crystal	symmetry	system	functional	result
ordered Zr0.25Ti0.75O2	C222	+1.5% strain applied along the [010] axis	PBEsol+U	mean electron mass 0.75 electron masses
ordered MoSe1.5Te0.5	P3m1	(0001) biaxial strain, ε = -2.4%	SevenNet-0+D3(BJ) (machine-learned potential)	energy relative to the unstrained cell 15.80 meV/atom; mean in-plane stress, positive in tension -5.152 GPa